Simulation summary

entrance-channel complex of the gas-phase SnCl2 + H → SnCl + HCl abstraction, spin multiplicity 2 | ωB97X-D3(BJ) | Sn-Cl bond length (bond that breaks during the reaction): 2.32 angstrom | Sn-Cl MBO (bond broken on reaction): 1.00 | separation of the hydrogen and chlorine atoms between which the reaction forms a bond: 3.27 angstrom | Mayer bond order (MBO) of the H–Cl bond created during the reaction: 0.03
SnCl4 + SiH4 → Sn(SiH3)Cl3 + HCl (silylation, gas phase) | ωB97X-D3(BJ) | R_Sn–Cl (reacting bond in reactant 1): 2.28 angstrom | Mayer bond order in reactant 1 of the Sn–Cl bond involved in the reaction: 1.04 | Hirshfeld charge of Sn in the first reactant: 0.56 e | reacting H-Si bond distance in reactant 2: 1.48 angstrom | Mayer bond order of the reacting H-Si bond in the second reactant: 0.96
SnCl4 + SiH2 → Sn(SiH2Cl)Cl3 (insertion, gas phase) | ωB97X-D3(BJ) | r_Sn–Cl (broken bond, product geometry): 3.67 angstrom | Sn–Cl Mayer bond order in the product (broken bond): 0.03 | Sn-Si distance in the product (new bond): 2.53 angstrom | Mayer bond order (MBO) of the newly formed Sn–Si bond in the product: 0.86 | Si-Cl distance in the product (new bond): 2.04 angstrom | Mayer bond order (MBO) of the newly formed Si–Cl bond in the product: 1.18
gaseous SnCl3(NCO), name: trichloro(isocyanato)tin | ωB97X-D3(BJ) | distance between the central Sn atom and a coordinating Cl atom: 2.279 angstrom | Sn–N interatomic distance: 1.980 angstrom | Cl–Sn–Cl valence angle: 110 deg | smallest ∠(Cl–Sn–N): 109 deg | widest angle at tin between Sn–Cl and Sn–N bonds: 110 deg
gaseous SnClBr⁺, doublet, cation of: bromochlorotin | ωB97X-D3(BJ) | Sn–Cl interatomic distance: 2.255 angstrom | Sn–Br interatomic distance: 2.402 angstrom | angle Br-Sn-Cl: 120 deg
gaseous SnClI3⁺, doublet, cation of: chlorotriiodotin | ωB97X-D3(BJ) | Sn–Cl interatomic distance: 2.253 angstrom | shortest Sn–I bond length (central atom to ligand): 2.557 angstrom | largest Sn–I separation between centre and ligand: 2.671 angstrom | smallest ∠(Cl–Sn–I): 111 deg | widest angle at tin between Sn–Cl and Sn–I bonds: 118 deg | narrowest I–Sn–I angle: 74 deg
gaseous SnCl2(NH3), name: amminedichlorotin | ωB97X-D3(BJ) | distance between the central Sn atom and a coordinating Cl atom: 2.403 angstrom | Sn–N interatomic distance: 2.374 angstrom | Cl–Sn–Cl valence angle: 98 deg | angle Cl-Sn-N: 83 deg
the product complex of the gas-phase ligand exchange SnCl4 + Zn(C2H5)2 → Sn(C2H5)Cl3 + Zn(C2H5)Cl, singlet | ωB97X-D3(BJ) | Sn-Cl bond length (bond that breaks during the reaction): 3.06 angstrom | Sn-Cl MBO (bond broken on reaction): 0.19 | Zn-C bond length (bond that breaks during the reaction): 4.69 angstrom | Zn-C MBO (bond broken on reaction): 0.00 | separation of the tin and carbon atoms between which the reaction forms a bond: 2.11 angstrom | Mayer bond order (MBO) of the Sn–C bond created during the reaction: 1.04
gaseous SnCl(NMe2)2⁻, singlet, anion of: chlorobis(dimethylamido)tin | ωB97X-D3(BJ) | Sn–Cl interatomic distance: 2.528 angstrom | distance between the central Sn atom and a coordinating N atom: 2.108 angstrom | smallest ∠(Cl–Sn–N): 94 deg | widest angle at tin between Sn–Cl and Sn–N bonds: 96 deg | N–Sn–N valence angle: 95 deg
gaseous SnCl4(NH3)⁻, doublet, anion of: amminetetrachlorotin | ωB97X-D3(BJ) | distance between the central Sn atom and a coordinating Cl atom: 2.506 angstrom | Sn–N interatomic distance: 2.241 angstrom | narrowest Cl–Sn–Cl angle: 89 deg | largest Cl–Sn–Cl bond angle: 167 deg | smallest ∠(Cl–Sn–N): 83 deg | widest angle at tin between Sn–Cl and Sn–N bonds: 84 deg
gas-phase abstraction reaction of SnCl2 with SiH3 to give SnCl and SiH3Cl | ωB97X-D3(BJ) | R_Sn–Cl (reacting bond in reactant 1): 2.35 angstrom | Mayer bond order in reactant 1 of the Sn–Cl bond involved in the reaction: 1.01 | Hirshfeld charge of Sn in the first reactant: 0.49 e
pre-reaction complex of the gas-phase ligand exchange SnCl4 + Al(C2H5)3 → Sn(C2H5)Cl3 + Al(C2H5)2Cl, singlet spin state | ωB97X-D3(BJ) | Sn-Cl bond length (bond that breaks during the reaction): 2.31 angstrom | Sn-Cl MBO (bond broken on reaction): 0.91 | Al-C bond length (bond that breaks during the reaction): 1.97 angstrom | Al-C MBO (bond broken on reaction): 1.02 | separation of the tin and carbon atoms between which the reaction forms a bond: 3.70 angstrom | Mayer bond order (MBO) of the Sn–C bond created during the reaction: 0.02